Simulation summary

formula, system, functional, remark, result
W diffusion along the Σ13 (31-40)[0001] symmetric tilt grain boundary in hcp Ru, -, DFT-PBEsol, the same calculation in r2SCAN missed its lab check; may depend on the cell's width, migration energy of the W interstitial or interstitialcy along [5-720] 2.42 eV
non-crystalline In–Ga–Zn oxide with [In]:[Ga]:[Zn] = 2:3:1, "O atom (bonded to 1 In and 2 Ga at 1.84 to 2.07 Å), defect-free, melt-quenched sample 6", r2SCAN with semicore states, such values missed their lab check; a learned potential made the glass, ¹⁷O C_Q 5.40 MHz
first transition state in the aqueous cleavage of the Si-H bond of SiH3-H by OH⁻ with N(CH3)4⁺, "3 further explicit waters, etchant at 1 mol/L, its parts already together, associative path; at this point: Si-O forms", ωB97M-V/SMD//B3LYP-D4, -, Si(central)–H(leaving) Wiberg index 0.95; IAO atomic charge at the Si centre 0.59 e; net atomic charge of the leaving H from IAO population analysis -0.16 e; Si-O WBO (bond being formed) 0.13
reaction Al(CH3CH(CH2)CH3)I* → Al(CH3CH(CH2)CH3)* + I* on Al/Cu-terminated η2-CuAl(001) (axes b < c < a), -, r2SCAN+rVV10//rev-vdW-DF2, this method puts whole depositions too far uphill, ΔE_rxn (species adsorbed separately) 0.05 eV
SiH3SiHSiH3 adsorbed on Si-terminated PtSi(011) (axes b < a < c) precovered with 3.8 CH2CHCH2 per nm², A = 1.58 nm², optB88-vdW//rev-vdW-DF2, the same calculation in rev-vdW-DF2 missed its lab check on clean surfaces, "formation energy (reference species: SiH4(g), H2(g)) -0.79 eV; ΔΔE_ads vs. clean surface (positive = weaker binding) 0.39 eV"
"La replacing Si in a stack of amorphous HfO2 and amorphous SiO2 between TiN(001) electrodes, O excess 1.7 nm⁻²", "9.6 Å from the electrode's outer plane at interface 2 (with the amorphous SiO2) and 1.2 Å from the boundary between the oxides, in the amorphous SiO2, at a site bonded to 4 O, 8.6×10¹³ per cm²", LAK, one site in one model; the defect moves or rebonds away from this site, charge state at the electrode Fermi level -1 e; defect-induced gain in Bader electrons of the electrode -0.44; Bader charge of the La atom 2.23 e
initial complex of TaH2Br3 with BH3 on the gas-phase ligand-exchange pathway to TaH3Br2 + BH2Br, calculated as a singlet, r2SCAN-D4//ωB97X-D3(BJ), not checked against measurements, 298 K enthalpy referenced to the isolated reactants -172.1 kJ mol⁻¹
amorphous ternary oxide containing gallium and zinc in a mole ratio of 1 to 2, "Ga atom (bonded to 4 O; 2.93 Å from the defect) at interstitial H (charge -1; as H on metal; nearest metals Zn at 1.6 Å, Zn at 2.0 Å, Zn at 2.4 Å, Ga at 2.5 Å and Ga at 2.9 Å)", DFT-r2SCAN, such values missed their lab check; a learned potential made the glass; usually not the lowest form at this charge; includes a lasting rearrangement of the glass, ⁷¹Ga quadrupolar coupling constant C_Q 15.2 MHz; quadrupolar asymmetry 0.78
an extra Co atom in amorphous SrTiO3, Fermi level at mid-gap, DD-PBE0 on r2SCAN geometries, not checked against measurements; a learned potential made the glass, energetically favoured charge state 2 e
TiN(100) with one Ti at 4.2 Å depth replaced by Sb, -, rev-vdW-DF2, this method missed its lab check on pure metals, formation energy of substitutional Sb at the Ti site relative to SbH3(g) − 3/2 H2(g) and Ti(s) 6.74 eV
"layered hexagonal GaN co-doped with 16.7 cat% Be and 16.7 cat% Hf, held flat", "stress-free, Ga32Be8Hf8N48 SQS supercell, one configuration", r2SCAN+rVV10, -, effective number of nearest neighbors of Ga 3.6; mean bond distance of Ga to its bonded neighbours 1.941 Å; effective number of nearest neighbors of Be 3.0; mean bond distance of Be to its bonded neighbours 1.758 Å; effective number of nearest neighbors of Hf 4.3; mean bond distance of Hf to its bonded neighbours 2.071 Å
"bare Au(100) following hydrogen adsorption, 11.9 × 10¹⁴ cm⁻² H added", "reaction 1/2 H2(g) → H(surface), cell area 1.34 nm²", rev-vdW-DF2//r2SCAN+rVV10, r2SCAN+rVV10 missed its lab check, "mean energy change of the reaction on going from zero to this coverage 0.14 eV; incremental reaction energy, averaged from 8.9 per nm² up to this coverage 0.23 eV"